Computed values

Calculations on a freestanding 0.63 nm (0001) film of hexagonal VSi2 (vanadium silicide) [P6_222] (3 monolayers) with PBEsol on rescaled r2SCAN geometries (remark: not checked against measurements) yield an energy per atom relative to the bulk crystal at 0 K of 0.589 eV per atom and an effective surface energy γ_eff at 0 K (excess energy per nominal area) of 2.39 J m-2.
Calculations on a Hf atom (bonded to 5 O at 2.02 to 2.17 Å and 1 H at 2.24 Å; bonded to the added H; 0.3 Å into the amorphous HfO2 from the interface) at an O vacancy with added 2 H (charge +2; 0.1 Å into the amorphous InGaZn4O7 from the interface) in a stack of a-HfO2 on a-InGaZn4O7 with r2SCAN ΔSCF on HSE06 geometries (remark: atoms' shifts narrowly missed their lab check; one small model of the interface; includes a wider rearrangement of the stack; the frozen core made Hf's shifts 21% too large in test molecules) yield a Hf 4f chemical shift from the average binding energy in the bulk-like region of the amorphous HfO2 in the absence of the defect of 0.36 eV.
Calculations on one H2O molecule in amorphous Si44O66 cell representing SiOₓ at x = 1.5 (most stable site in a single supercell, center 2.79 Å from the nearest unperturbed host atom, shortest guest–host distance d(H–O) = 2.07 Å) with r2SCAN on r2SCAN+rVV10 geometries (remark: not checked against measurements; the glass is a bond-switching model) yield a solution energy (relative to the free gas, negative if bound) of -0.46 eV.
Calculations on an ordered monolayer of the phosphonic acid C6H6F9O3P (R-PO(OH)2 → RPO3H* + H*, R = 1H,1H,2H,2H-perfluorohexyl, H* on a surface anion) on pristine (-111) facet of monoclinic-phase HfO2 (surface density 2.29 molecules per nm², 1 in each cell) with r2SCAN+rVV10 on rev-vdW-DF2 geometries (remark: this kind of calculation missed its lab check; such changes were mostly too negative; protons moved, so the layer isn't quite the equation's product) yield a ΔΦ (vacuum level shift, no band bending) of 0.05 eV.
With ωB97M-V//r2SCAN+rVV10, we obtain for the reaction O-H* + Sn(NMe2)4 → O-Sn(NMe2)3* + HNMe2 (first ligand exchange) on amorphous SiO2 with 4.1×10¹⁴ OH/cm² (A = 1.45 nm² per surface cell) (remark: r2SCAN+rVV10 missed its lab check on barriers; no saddle was found; one patch of a glass that a learned potential made; the barrier from the intact adsorbed state is unknown) a ΔE‡_overall, largest rise from any state to a subsequent one, desorption step included of 0.44 eV.
With r2SCAN+rVV10, we obtain for a single Nb atom on unsupported monolayer hexagonal BN with a six-atom ring hole passivated by 6 H, one per rim atom (at the first-order saddle point of the penetration path) a deformation energy of the sheet of 2.77 eV.
With r2SCAN+rVV10, we obtain for an isolated slab with 8 metal-atom layers built from bulk ferroelectric Pca21 ZrO2 in the (011) orientation (c as the polar axis, biaxial strain of +3%, no adsorbates, positive and negative faces defined by the unrelaxed slab's polarization) (remark: not checked against measurements) a xx component of the bulk stress tensor at equal strain (x along the 5.43 Å in-plane cell vector, positive for tension) of 9.44 GPa, an in-plane σ_bulk perpendicular to the 5.43 Å cell edge at the same strain (σ > 0 in tension) of 8.46 GPa and a magnitude of the in-plane shear component of the bulk stress tensor at the same strain (x along the 5.43 Å cell vector) of 0.01 GPa.
Calculations on the reaction Mo(cyclo[CCHCHCHCH])(CH2CHCH2)(CO)2* → Mo(CH2CHCH2)(CO)2* + cyclo[CCHCHCHCH]* on Mo(321) with RPBE//rev-vdW-DF2 (remark: this method puts whole depositions too far uphill) yield a reaction energy for separately adsorbed reactants and products of -1.46 eV.
With transition-state theory on optB88-vdW//r2SCAN+rVV10, we obtain for the reaction [C2H3O2]* + Hf(NEtMe)4 → NEtMe* + [C2H3O2]Hf(NEtMe)3 (Hf(NEtMe)4 = tetrakis(ethylmethylamido)hafnium) at a full inhibitor layer of acetic acid (bound by AcOH + NH2* → C2H3O2* + NH3; 4.3 per nm²), less one molecule per cell, on a-Si3N4 with 4.3 NH2/nm² and 4.3 NH/nm² (in-plane cell area 1.16 nm², pressure of the gas 10 Pa) (remark: not checked against measurements; crowded by its periodic images; from a constrained structure, not a true saddle; its edge-sharing tetrahedra may be unusually reactive; one patch of a glass that a learned potential made; the slab has a lower form; with estimated vibrations) a log10 of the forward rate constant from the adsorbed state (s⁻¹) at 250 °C of -7.5.
Calculations on CH2CC* dissociation to CHCC* + H* on the IrAl(110) surface exposing both Al and Ir with rev-vdW-DF2 yield a C-H bond length in the transition state (breaking bond) of 1.60 angstrom, a magnitude of the imaginary vibrational wavenumber at the saddle point, slab kept rigid of 898 1/cm, a transition-state net Bader charge of the adsorbate of -1.39 e and an E_ZPE(TS) − E_ZPE(IS) of -0.15 eV.
Calculations on Pca2₁ HfO2 with 6.25% In on cation sites, compensated by vacancies on 1.56% of O sites (fully relaxed at zero stress, one Hf30In2O63 special quasirandom structure, uniform switching path that exchanges the polar and spacer layers) with r2SCAN+rVV10 (remark: not checked against measurements) yield an energy of the switched state referenced to the as-built state, dopants staying on the same sites of 8.0 meV per formula unit and a half of the polarisation reversal 2P_s along the c-axis of 50.1 μC cm⁻².
Calculations on an O atom (bonded to 3 In and 1 Zn at 1.98 to 2.22 Å) in amorphous In-Ga-Zn oxide (In:Ga:Zn = 5:1:3) (defect-free, quenched sample 3) with HSE06 on r2SCAN geometries (remark: such values missed their lab check; a learned potential made the glass) yield a ¹⁷O NMR quadrupolar coupling parameter C_Q of 1.80 MHz.
With r2SCAN-D4//PBE0-D3(BJ), we obtain for the gas-phase reaction Mn(MeCp)(CO)3 + HF → MnF(CO)3 + MeCpH (remark: not checked against measurements) a reaction enthalpy change, ΔH_rxn (298 K) of 177.9 kJ/mol.
With r2SCAN-D4//ωB97X-D3(BJ), we obtain for the gas-phase dissociation AlMe(PH3) → AlMe + PH3 (remark: not checked against measurements) a bond dissociation energy (BDE) at 0 K of 0.15 eV.
Calculations on a layer of atomic N on the Rh(111) surface (10.6 N/nm²) with rev-vdW-DF2 (remark: this method missed its lab check on pure metals; metastable, as a structure with two adatoms bonded lies lower) yield a mean adsorption energy per N atom (N taken from gaseous NH3 minus 3/2 H2, negative if exothermic) of 1.06 eV.
Calculations on the reaction CH3* + H* → CH4(g) (recombinative desorption) at the two atoms of one dimer (Si-CH3 and Si-H) on Si(001)-(2×1) with all other surface sites capped by H (A = 2.36 nm² per surface cell) with r2SCAN+rVV10 yield a zero-point correction to the activation barrier of -0.09 eV and a difference in zero-point energy between the separated products and the reactant state (products minus reactant) of -0.01 eV.